* HF-aided aqueous reaction of water with the SiO₂ model cluster Si(OH)₃-OSi(OH)₃ that breaks the Si–O bond, 3 further explicit waters, etchant at 1 mol/L, associative path: PBE0-D3(BJ)/SMD//B3LYP-D4 (remark: this method missed its lab check) Gibbs free energy barrier at 25 °C (largest rise from the reactants or any preceding minimum) 82.4 kJ/mol, log10 of the Eyring rate constant per bond (s⁻¹) at 25 °C and 1 M etchant -1.6
* hydrolytic cleavage in water of the silicon–chlorine bond on a halogen-etched silicon surface modeled as a SiH(SiH₃)₂–Cl cluster, 3 further explicit waters, in pure water, associative path: LC-ωPBE-D3(BJ)/SMD//B3LYP-D4 (remark: this method missed its lab check; rough, as its top isn't a saddle) Gibbs free energy barrier at 25 °C (largest rise from the reactants or any preceding minimum) 27.7 kJ/mol, log10 of the pseudo-first-order Eyring rate constant per bond in s⁻¹ at 25 °C in pure water 7.9
* Si-O bond breaking (Sn silicate cluster: Si(OH)₃-OSn(OH)₃, etching species: OH⁻, solvent: water), 3 further explicit waters, etchant at 1 mol/L, associative path: PBE0-D3(BJ)/SMD//B3LYP-D4 (remark: this method missed its lab check; the metal has fewer neighbors than in many solids, so may react far more easily than its film; the metal may hold too few waters; forms with a further bridge, which can be much lower, were left out) Gibbs free energy barrier at 25 °C (largest rise from the reactants or any preceding minimum) 96.6 kJ/mol, log10 of the Eyring rate constant per bond (s⁻¹) at 25 °C and 1 M etchant -4.1
* breaking of the Si-N bond in a cluster model of SiBN, Si(OH)₃-NHBH₂, on reaction with H₃PO₄ in the aqueous phase, 3 further explicit waters, etchant at 1 mol/L, direct path with no adduct: r2SCAN-D4/SMD//B3LYP-D4 (remark: this method missed its lab check; ωB97M-V's Si-N barriers are far below those from measured etch rates) Gibbs free energy barrier at 25 °C (largest rise from the reactants or any preceding minimum) 96.5 kJ/mol, log10 of the Eyring rate constant per bond (s⁻¹) at 25 °C and 1 M etchant -4.1
* aqueous cleavage of the Si-O bond of SiF2-O in the ring SiF2O(SiH2O)4 (a cluster model of SiO2) by HF, 3 further explicit waters, etchant at 1 mol/L, an alternative to the lowest path found, associative path: ωB97M-V/SMD//B3LYP-D4 (remark: this method missed its lab check) Gibbs free energy barrier at 25 °C (largest rise from the reactants or any preceding minimum) 42.2 kJ/mol
* the aqueous cleavage of the Si-O bond of Si(OH)3-OSi(OH)3 (a cluster model of SiO2) by F⁻, 3 further explicit waters, etchant at 1 mol/L, associative path: ωB97M-V/C-PCM//B3LYP-D4 (remark: this method missed its lab check) Gibbs free energy barrier at 25 °C (largest rise from the reactants or any preceding minimum) 54.6 kJ/mol, log10 of the Eyring rate constant per bond (s⁻¹) at 25 °C and 1 M etchant 3.2
* the aqueous cleavage of the Si-N bond of Si(NH2)2(OH)-NH2 (a cluster model of silicon nitride) by OH⁻, 3 further explicit waters, etchant at 1 mol/L, associative path: LC-ωPBE-D3(BJ)/SMD//B3LYP-D4 (remark: this method missed its lab check; ωB97M-V's Si-N barriers are far below those from measured etch rates) Gibbs free energy barrier at 25 °C (largest rise from the reactants or any preceding minimum) 71.2 kJ/mol, log10 of the Eyring rate constant per bond (s⁻¹) at 25 °C and 1 M etchant 0.3
* aqueous cleavage of the Si-C bond of Si(OH)3-CH2OH (a cluster model of a low-k film, as made or after a plasma) by water, 3 further explicit waters, in pure water, associative path: r2SCAN-D4/SMD//B3LYP-D4 (remark: this method missed its lab check) Gibbs free energy barrier at 25 °C (largest rise from the reactants or any preceding minimum) 159.7 kJ/mol, log10 of the pseudo-first-order Eyring rate constant per bond in s⁻¹ at 25 °C in pure water -15.2
* the aqueous cleavage of the Si-O bond of Si(OH)2-O in the ring Si(OH)2O(Si(OH)2O) (a cluster model of strained SiO2) by HF with H3O⁺, 3 further explicit waters, etchant at 1 mol/L, its parts already together, an alternative to the lowest path found, associative path: ωB97M-V/SMD//B3LYP-D4 (remark: this method missed its lab check) Gibbs free energy barrier at 25 °C (largest rise from the reactants or any preceding minimum) 34.3 kJ/mol
* aqueous Si(OH)₃-CH₂SiH₃ + H2O reaction (Si–C cleavage, cluster model of SiC or SiCO), 3 further explicit waters, in pure water, associative path: LC-ωPBE-D3(BJ)/SMD//B3LYP-D4 (remark: this method missed its lab check) Gibbs free energy barrier at 25 °C (largest rise from the reactants or any preceding minimum) 193.3 kJ/mol, log10 of the pseudo-first-order Eyring rate constant per bond in s⁻¹ at 25 °C in pure water -21.1
* Si–N hydrolysis (cluster: Si(OH)₃-N(CH₃)₂, model for: SiCN, reagent and solvent: water), 3 further explicit waters, in pure water, an alternative to the lowest path found, associative path: LC-ωPBE-D3(BJ)/SMD//B3LYP-D4 (remark: this method missed its lab check; ωB97M-V's Si-N barriers are far below those from measured etch rates) Gibbs free energy barrier at 25 °C (largest rise from the reactants or any preceding minimum) 48.4 kJ/mol
* aqueous cleavage of the Sn-O bond of Sn(CH3)(OH)2-OSn(OH)2CH3 (a cluster model of a tin-oxo resist) by F⁻, 3 further explicit waters, etchant at 1 mol/L, a path on which the metal first binds the new group: ωB97M-V/C-PCM//B3LYP-D4 (remark: this method missed its lab check; the metal has fewer neighbors than in many solids, so may react far more easily than its film; the metal may hold too few waters; ωB97M-V's barriers on metals are below measured ones; forms with a further bridge, which can be much lower, were left out) Gibbs free energy barrier at 25 °C (largest rise from the reactants or any preceding minimum) 42.2 kJ/mol, log10 of the Eyring rate constant per bond (s⁻¹) at 25 °C and 1 M etchant 5.4
* Si–N bond cleavage in Si(NH₂)₃-NHSi(OH)₃ (silicon nitride cluster model) via acid hydrolysis with aqueous H₃O⁺, 3 further explicit waters, etchant at 1 mol/L, associative path: LC-ωPBE-D3(BJ)/SMD//B3LYP-D4 (remark: this method missed its lab check; probably overstates the barrier, as another protonated group would leave first; ωB97M-V's Si-N barriers are far below those from measured etch rates) Gibbs free energy barrier at 25 °C (largest rise from the reactants or any preceding minimum) 62.9 kJ/mol, log10 of the Eyring rate constant per bond (s⁻¹) at 25 °C and 1 M etchant 1.8
* H₂SO₄-aided reaction of SiF₃-NHSiH₃ (SiN cluster model) with liquid water to break the Si-N bond, 3 further explicit waters, etchant at 1 mol/L, its parts already together, associative path: r2SCAN-D4/SMD//B3LYP-D4 (remark: this method missed its lab check; rough, as its top isn't a saddle; ωB97M-V's Si-N barriers are far below those from measured etch rates) Gibbs free energy barrier at 25 °C (largest rise from the reactants or any preceding minimum) 43.4 kJ/mol, log10 of the per-bond transition state theory rate in s⁻¹ at 25 °C with 1 M preformed etchant complex 5.2
* H₃O⁺-mediated Si–O bond hydrolysis in Si(OSiH₃)₂F–OSiH₃ (SiO₂ cluster model) in aqueous solution, 3 further explicit waters, etchant at 1 mol/L, associative path: ωB97M-V/SMD//B3LYP-D4 (remark: this method missed its lab check; probably too high, as the hydronium must stay beside the bond) Gibbs free energy barrier at 25 °C (largest rise from the reactants or any preceding minimum) 102.7 kJ/mol, log10 of the Eyring rate constant per bond (s⁻¹) at 25 °C and 1 M etchant -5.2, log k2 (Eyring, per bond, k2 in M⁻¹ s⁻¹, 25 °C, infinite dilution) -5.2
* wet-etch step in which aqueous H₂PO₄⁻ breaks the Sn-O bond of the SnO₂ cluster model Sn(OH)₃-OSn(OH)₃, 3 further explicit waters, etchant at 1 mol/L, a path on which the metal first binds the new group: PBE0-D3(BJ)/SMD//B3LYP-D4 (remark: this method missed its lab check; the metal has fewer neighbors than in many solids, so may react far more easily than its film; the metal may hold too few waters; ωB97M-V's barriers on metals are below measured ones; forms with a further bridge, which can be much lower, were left out) Gibbs free energy barrier at 25 °C (largest rise from the reactants or any preceding minimum) 38.0 kJ/mol, log10 of the Eyring rate constant per bond (s⁻¹) at 25 °C and 1 M etchant 6.1
* aqueous-phase oxidation of In(OH)₂(H₂O)-SbH₂ (a model cluster for InSb) with H₂O₂ at the In-Sb bond, 3 further explicit waters, etchant at 1 mol/L, multistep oxidation: LC-ωPBE-D3(BJ)/SMD//B3LYP-D4 (remark: this method missed its lab check; the metal has fewer neighbors than in many solids, so may react far more easily than its film; the metal may hold too few waters; ωB97M-V's barriers on metals are below measured ones) Gibbs free energy barrier at 25 °C (largest rise from the reactants or any preceding minimum) 143.9 kJ/mol, log10 of the Eyring rate constant per bond (s⁻¹) at 25 °C and 1 M etchant -12.4
* the aqueous cleavage of the Si-N bond of Si(OH)2-NH in the ring Si(OH)2NH(SiH2NH)2 (a cluster model of silicon nitride) by HF with H3O⁺, 3 further explicit waters, etchant at 1 mol/L, its parts already together, associative path: PBE0-D3(BJ)/SMD//B3LYP-D4 (remark: this method missed its lab check; ωB97M-V's Si-N barriers are far below those from measured etch rates) Gibbs free energy barrier at 25 °C (largest rise from the reactants or any preceding minimum) 25.2 kJ/mol, log10 of the per-bond transition state theory rate in s⁻¹ at 25 °C with 1 M preformed etchant complex 8.4
* breaking of the Ga-As bond in a cluster model of GaAs, Ga(OH)₂(H₂O)-AsH₂, on reaction with HCl in the aqueous phase, 3 further explicit waters, etchant at 1 mol/L, its parts already together, direct path with no adduct: ωB97M-V/SMD//B3LYP-D4 (remark: this method missed its lab check; a lower path may exist; the metal has fewer neighbors than in many solids, so may react far more easily than its film; the metal may hold too few waters; ωB97M-V's barriers on metals are below measured ones) activation free energy at 25 °C (largest rise from the reactants or any earlier minimum, on or off the pathway) 90.6 kJ/mol, log10 of the per-bond transition state theory rate in s⁻¹ at 25 °C with 1 M preformed etchant complex -3.1
* Si nitride Si-N scission by HCl (Si(NH₂)₃-N(SiH₃)₂ cluster, aqueous phase), 3 further explicit waters, etchant at 1 mol/L, its parts already together, direct path with no adduct: r2SCAN-D4/SMD//B3LYP-D4 (remark: this method missed its lab check; probably overstates the barrier, as another protonated group would leave first; ωB97M-V's Si-N barriers are far below those from measured etch rates) activation free energy at 25 °C (largest rise from the reactants or any earlier minimum, on or off the pathway) 171.3 kJ/mol, log10 of the per-bond transition state theory rate in s⁻¹ at 25 °C with 1 M preformed etchant complex -17.2
* aqueous cleavage of the Si-O bond of Si(OSi(OH)3)2F-OSi(OH)3 (a cluster model of SiO2) by HF with H3O⁺, 3 further explicit waters, etchant at 1 mol/L, its parts already together, associative path: r2SCAN-D4/SMD//B3LYP-D4 (remark: this method missed its lab check) Gibbs free energy barrier at 25 °C (largest rise from the reactants or any preceding minimum) 63.3 kJ/mol, log10 of the per-bond transition state theory rate in s⁻¹ at 25 °C with 1 M preformed etchant complex 1.7
* acid hydrolysis of the Si-O bond in the silicon oxynitride cluster model Si(NH₂)₂(OH)-OSiH₃ by aqueous H₃O⁺, 3 further explicit waters, etchant at 1 mol/L, associative path: DLPNO-CCSD(T)/CBS//B3LYP-D4 plus ωB97M-V/SMD solvation (remark: this method missed its lab check; probably overstates the barrier, as another protonated group would leave first) Gibbs free energy barrier at 25 °C (largest rise from the reactants or any preceding minimum) 66.7 kJ/mol, log10 of the Eyring rate constant per bond (s⁻¹) at 25 °C and 1 M etchant 1.1
* the aqueous cleavage of the Si-N bond of Si(NH2)3-N(SiH3)2 (a cluster model of silicon nitride) by HF with H3O⁺, 3 further explicit waters, etchant at 1 mol/L, its parts already together, associative path: ωB97M-V/C-PCM//B3LYP-D4 (remark: this method missed its lab check; probably overstates the barrier, as another protonated group would leave first; ωB97M-V's Si-N barriers are far below those from measured etch rates) Gibbs free energy barrier at 25 °C (largest rise from the reactants or any preceding minimum) 92.7 kJ/mol, log10 of the per-bond transition state theory rate in s⁻¹ at 25 °C with 1 M preformed etchant complex -3.4
* cleavage of the Zr–O bond of Zr(OH)₃–OSi(OH)₃, a molecular model of zirconium silicate, by H₂O₂ in aqueous solution with retention of the O–O linkage, 3 further explicit waters, etchant at 1 mol/L, a path on which the metal first binds the new group: PBE0-D3(BJ)/SMD//B3LYP-D4 (remark: this method missed its lab check; the metal has fewer neighbors than in many solids, so may react far more easily than its film; the metal may hold too few waters; ωB97M-V's barriers on metals are below measured ones; forms with a further bridge, which can be much lower, were left out) Gibbs free energy barrier at 25 °C (largest rise from the reactants or any preceding minimum) 38.2 kJ/mol, log10 of the Eyring rate constant per bond (s⁻¹) at 25 °C and 1 M etchant 6.1